Ag interstitial in a-Si₂N₂O, charge -1, mean over cells' lowest sites
functional: r2SCAN meta-GGA
remark: this method missed its lab check; a learned potential made the glass; the guest binds to a flaw of the glass in some cells
distance from Ag to its nearest atom: 2.30 Å